DFT (r2SCAN) run on MoP (molybdenum monophosphide) in P-6m2, no. 187, Ag dissolved, chemical potentials bounded by the elemental phases or spontaneous vacancy formation, competing compounds not considered (remark: this method missed its lab check) finished: activation energy for P-vacancy-mediated diffusion at equilibrium under Mo-rich conditions, referenced to the most stable site = 3.55 eV, Q (V_P mechanism, equilibrium, P-rich, from the most stable site) = 7.21 eV